| Formula | System | Theory | Remark | log10 uptake-rate ratio, Ru(0001) over TiO₂, at 150 °C (lower bound) | log10(uptake rate on Ru(0001) / uptake rate on TiO₂) at 150 °C, upper limit |
|---|---|---|---|---|---|
| pristine Ru(0001) compared to a-TiO₂ with a surface OH density of 4.1 per nm² | initial uptake of tricarbonyl(trimethylenemethane)ruthenium after the inhibitor acetylacetone (enol) (100 Pa; a full layer wherever it stays), precursor gas at 10 Pa | transition-state theory on r2SCAN+rVV10 (no better than guessing on published processes) | this method missed its lab check on sticking probabilities; first steps on ideal surfaces, not a film's selectivity; one patch of a glass that a learned potential made; the limits are for a further step that takes 1 s or no time; this approach missed its lab check on selectivity; uptake on Ru(0001) is rough | 5.5 | 8.4 |